Computed values

compound  symmetry  theory  result
LiCeZr2N4  Cmcm  r2SCAN  total magnetic moment per atom 0.0 μB/atom
CrB-type ThIr  -  r2SCAN  mean imaginary part of the interband dielectric function from 800 to 2500 nm 19
Hf4 Ir2 Mn1  R-3m  r2SCAN  total magnetic moment per atom 0.0 μB/atom
Zr7Co2Au2  Imm2  r2SCAN  ρ × λ (worst axis) 47.7 ×10⁻¹⁶ Ω m²